DFT results

Calculations on Zn at the Σ3 (111)[1-10] symmetric tilt grain boundary in fcc Ir (one solute atom per 0.77 nm²) with GGA-PBEsol (remark: only its sign in r2SCAN was checked against measurements) yield a change in ideal work of separation per segregant atom, Rice-Wang thermodynamic model, segregant at its most favourable site on either fracture surface (negative if embrittling) of -0.49 eV. Calculations on an O atom in an interstitial site at the Σ11 (113) symmetric tilt grain boundary with tilt axis [11̄0] in fluorite NiSi₂ (0.72 nm² per solute atom) with r²SCAN (remark: not checked against measurements; it's nearly two separate defects in one place; the fracture surfaces are metastable; the cut leaves faces that lie above the crystal's plain ones) yield a change in ideal work of separation per segregant atom, Rice-Wang thermodynamic model, segregant at its most favourable site on either fracture surface (negative if embrittling) of -0.39 eV and a change in work of separation per unit area (solute at its most stable site on either fracture surface) of -0.09 J/m^2. With GGA-PBEsol, we obtain for interstitial C at the coincidence interface of B20 CoSi(001) with TiN(001) (one impurity atom per 0.77 nm², near-coincidence match of 4:9 surface cells, in-plane rotation 0°, misfit accommodated by straining TiN -2.4% and -2.4%) (remark: the same calculation in r2SCAN missed its lab check; an idealized interface, with no sites tried inside the TiN; the interface was relaxed in a higher electronic state) an effect of solute on work of separation, per solute atom, Rice-Wang (positive = cohesion-enhancing, negative = embrittling), TiN-side fracture surface carrying the solute of 1.26 eV. With RPBE, we obtain for Nb at the Σ11 (113)[1-10] symmetric tilt grain boundary in fcc Rh (one solute atom per 0.84 nm²) (remark: only its sign in r2SCAN was checked against measurements) a change in ideal work of separation per segregant atom, Rice-Wang thermodynamic model, segregant at its most favourable site on either fracture surface (negative if embrittling) of -0.04 eV. Calculations on the Σ5 (210)[001] symmetric tilt coincidence-site-lattice boundary in CsCl-type NiAl with Mn occupying the Ni site (0.73 nm² per solute atom) with GGA-PBEsol (remark: not checked against measurements) yield a change in ideal work of separation per segregant atom, Rice-Wang thermodynamic model, segregant at its most favourable site on either fracture surface (negative if embrittling) of -0.49 eV. Calculations on O at the coincidence-site-lattice interface Ru(0001)/β-Si₃N₄(0001) (one impurity atom per 1.58 nm², near-coincidence match of 25:3 surface cells, in-plane rotation 30°, misfit accommodated by straining Si₃N₄ 2.6% and 2.6%) with r²SCAN (remark: this method missed its lab check; an idealized interface, with no sites tried inside the Si3N4; the fracture surfaces are metastable; includes a transfer of charge that parted faces wouldn't have) yield an effect of solute on work of separation, per solute atom, Rice-Wang (positive = cohesion-enhancing, negative = embrittling), Si₃N₄-side fracture surface carrying the solute of 1.18 eV and a ΔW_sep (solute on the Si₃N₄ fracture surface) of 0.12 J/m^2. With RPBE+D4, we obtain for substitutional Mg on the Co site at the coincidence-site-lattice interface between Si-terminated CoSi₂(111) and bilayer graphene (one solute in every 1.10 nm², 3:7 surface cells coincident, 10.9° twist, graphene lattice strained by 0.1% and 0.1%) (remark: the same calculation in r2SCAN missed its lab check; an idealized interface, with no sites tried inside the graphene; its dispersion energy is unsure; its electronic state is unsure) an effect of solute on work of separation, per solute atom, Rice-Wang (positive = cohesion-enhancing, negative = embrittling), CoSi₂-side fracture surface carrying the solute of 0.07 eV. With r²SCAN, we obtain for copper on Al sites in the RuAl(110) / N-terminated TiN(111) coincidence interface (one impurity atom per 1.64 nm², near-coincidence match of 13:21 surface cells, in-plane rotation 11.3°, misfit accommodated by straining TiN 1.7% and -1.2%) (remark: this method missed its lab check; an idealized interface, with no sites tried inside the TiN; the host has moments that may be an artifact; may not be fully relaxed) an effect of solute on work of separation, per solute atom, Rice-Wang (positive = cohesion-enhancing, negative = embrittling), RuAl-side fracture surface carrying the solute of 0.00 eV and a ΔW_sep (solute on the RuAl fracture surface) of 0.00 J/m^2. With r²SCAN, we obtain for Sn substituting for Ru at the Σ3 (111)[1-10] symmetric tilt grain boundary in CsCl-type RuAl (one solute atom per 0.62 nm²) (remark: not checked against measurements; a lower, rearranged form isn't counted; may depend strongly on the coverage; the fracture surfaces are metastable) a change in ideal work of separation per segregant atom, Rice-Wang thermodynamic model, segregant at its most favourable site on either fracture surface (negative if embrittling) of -3.20 eV, a change in work of separation per unit area (solute at its most stable site on either fracture surface) of -0.83 J/m^2 and a segregation energy at the free surface for the solute in its preferred site on either fracture surface, zero at a substitutional site in bulk RuAl (negative = segregates) of -3.23 eV. With r²SCAN, we obtain for lithium solute at the Σ5 (310)[001] coincidence-site-lattice symmetric tilt boundary in bcc molybdenum (0.78 nm² per solute atom) (remark: only its sign was checked against measurements) a change in ideal work of separation per segregant atom, Rice-Wang thermodynamic model, segregant at its most favourable site on either fracture surface (negative if embrittling) of -1.91 eV and a change in work of separation per unit area (solute at its most stable site on either fracture surface) of -0.39 J/m^2. With r²SCAN, we obtain for Ni at the Mo(110)/TiN(111) coincidence interface with N-terminated TiN (one impurity atom per 0.98 nm², near-coincidence match of 14:13 surface cells, in-plane rotation 0.8°, misfit accommodated by straining TiN 0.2% and -2.7%) (remark: this method missed its lab check; an idealized interface, with no sites tried inside the TiN; the fracture surfaces are metastable) an effect of solute on work of separation, per solute atom, Rice-Wang (positive = cohesion-enhancing, negative = embrittling), TiN-side fracture surface carrying the solute of -0.71 eV and a ΔW_sep (solute on the TiN fracture surface) of -0.12 J/m^2. Calculations on yttrium at the coincidence-lattice interface of copper (111) with the oxygen-terminated (0001) face of α-quartz SiO₂ (one impurity atom per 0.66 nm², near-coincidence match of 4:1 surface cells, in-plane rotation 0°, misfit accommodated by straining SiO₂ 2.8% and 2.8%) with r²SCAN (remark: this method missed its lab check; an idealized interface, with no sites tried inside the SiO2; may depend strongly on the coverage; the conductor would break within itself first; the bare oxygen-rich face may have a lower form) yield a ΔW_sep per solute atom (Rice-Wang), solute on the Cu fracture surface, negative for embrittlement of 3.26 eV and a work of separation with solute minus that without, per area (solute on the Cu side of the fracture) of 0.79 J/m^2. With r²SCAN, we obtain for molybdenum at the Σ27 (115)[11̄0] symmetric tilt boundary in face-centered cubic copper (1.00 nm² per solute atom) (remark: only its sign was checked against measurements) a change in ideal work of separation per segregant atom, Rice-Wang thermodynamic model, segregant at its most favourable site on either fracture surface (negative if embrittling) of 0.28 eV and a change in work of separation per unit area (solute at its most stable site on either fracture surface) of 0.05 J/m^2. Calculations on Ru at the coincidence interface of Cu(111) with W(110) (one solute atom per 1.11 nm², matched at 10:8 surface cells, rotated by 5.3°, W strained by -0.3% and -2.3%) with GGA-PBEsol (remark: the same calculation in r2SCAN missed its lab check; an idealized interface, with no sites tried inside the W; the conductor would break within itself first) yield a ΔW_sep per solute atom (Rice-Wang), solute on the Cu fracture surface, negative for embrittlement of 1.10 eV. Calculations on Ru at the coherent interface of Ir(111) with Ru(0001) (1 solute per 0.77 nm², 1:1 surface unit cell match, twist angle 0°, Ru strain 0.5% and 0.5%) with RPBE (remark: the same calculation in r2SCAN missed its lab check; an idealized interface, with no sites tried inside the Ru; the conductor would break within itself first) yield a ΔW_sep per solute atom (Rice-Wang), solute on the Ir fracture surface, negative for embrittlement of -0.14 eV. With GGA-PBEsol, we obtain for metastable RuAl(110)/O-terminated α-quartz SiO₂(0001) coincidence interface with W substituting for Al (one impurity atom per 1.26 nm², near-coincidence match of 10:6 surface cells, in-plane rotation 0°, misfit accommodated by straining SiO₂ 1.1% and -1%) (remark: the same calculation in r2SCAN missed its lab check; an idealized interface, with no sites tried inside the SiO2; the partner has distorted; the clean interface may be only metastable; the interface was relaxed in a higher electronic state; the conductor would break within itself first; the fracture surfaces are metastable; the bare oxygen-rich face may have a lower form) an effect of solute on work of separation, per solute atom, Rice-Wang (positive = cohesion-enhancing, negative = embrittling), RuAl-side fracture surface carrying the solute of 0.11 eV. Calculations on the Σ5 (310)[001] symmetric tilt coincidence-site-lattice boundary in CsCl-type RhAl with Ag occupying the Al site (0.84 nm² per solute atom) with RPBE (remark: not checked against measurements) yield a change in ideal work of separation per segregant atom, Rice-Wang thermodynamic model, segregant at its most favourable site on either fracture surface (negative if embrittling) of -0.54 eV. With r²SCAN, we obtain for interstitial F at the Σ9 (221)[1-10] symmetric tilt grain boundary in fluorite CoSi2 (1.27 nm² per solute atom) (remark: not checked against measurements; the two sides sheared, so it depends on the coverage; the fracture surfaces are metastable) a change in ideal work of separation per segregant atom, Rice-Wang thermodynamic model, segregant at its most favourable site on either fracture surface (negative if embrittling) of -3.29 eV, a change in work of separation per unit area (solute at its most stable site on either fracture surface) of -0.41 J/m^2 and a free-surface segregation energy from its most stable form, which pushes one Co off its site into an interstice, in bulk CoSi2 (negative if bound) (solute at its most stable site on either fracture surface) of -3.67 eV. With rev-vdW-DF2, we obtain for Ta at the coincidence interface of Mo(110) with two sheets of graphene (one solute atom per 1.12 nm², matched at 16:22 surface cells, rotated by 6.2°, graphene strained by -0.1% and -2.6%) (remark: the same calculation in r2SCAN missed its lab check; an idealized interface, with no sites tried inside the graphene) a Rice-Wang strengthening energy per solute atom (negative if embrittling) with the solute on the graphene fracture surface of 7.30 eV. With RPBE, we obtain for In at the coincidence interface of Mo(110) with Ru(0001) (one solute atom per 1.05 nm², matched at 15:16 surface cells, rotated by 24.7°, Ru strained by 3% and 0.9%) (remark: the same calculation in r2SCAN missed its lab check; an idealized interface, with no sites tried inside the Ru) a ΔW_sep per solute atom (Rice-Wang), solute on the Mo fracture surface, negative for embrittlement of -1.72 eV.